Calculated properties

Task: estimate the r2SCAN+rVV10 result for Hf(NMe2)4 adsorbed on GaN(10-10), with one NH2 on each top Ga and one H on each top N (molecularly adsorbed at 1.01 per nm²).
Answer: shortest bond length between an Hf atom of the adsorbate and an N atom of the surface 2.54 Å, length of the shortest N-H···N H-bond, measured from the surface H atom to the acceptor 2.13 Å, largest-magnitude change in Hf-N bond length on adsorption (signed) 0.050 Å and largest-magnitude change in C-H bond length on adsorption (signed) 0.010 Å

Q: What does rev-vdW-DF2 give for Hf(NH2)F2 on the mixed hafnium/nitrogen-terminated HfN (100) surface?
A: The closest Hf(ads)–N(surf) contact is 2.22 Å, the d_min(Hf_ads-Hf_surf) is 3.19 Å, the closest F(ads)–Hf(surf) contact is 2.14 Å, the closest N(ads)–Hf(surf) contact is 2.25 Å, the maximum Hf–F bond distance in the adsorbate is 2.10 Å and the intra-adsorbate Hf–N bond length is 2.19 Å.